DFT results

r2SCAN+U run on rhombohedral BaNi3O7 (space group R-3) finished: calculated energy gap = 1.40 eV
r2SCAN+rVV10 run on tetragonal LiCuIn2S4 (space group I-4) finished: density = 4.12 g/cm³, energy above the lowest-energy combination of other phases = 5 meV per atom, energy of cohesion = 3.79 eV per atom